Calculations on W6Ag (Fmmm) (under biaxial strain of -1.6% in the (100) plane) with GGA-PBEsol yield a density of states N(E) averaged over approximately E_F ± 0.2 eV of 0.502 states/eV per atom and an avg. in-plane stress (+ = tension) of -6.532 GPa.

Calculations on PbGe2SnTe5 (P3m1) (under biaxial strain of +2% in the (0001) plane) with revPBE (remark: doubtful) yield a density of states N(E) averaged over approximately E_F ± 0.2 eV of 0.453 states/eV per atom.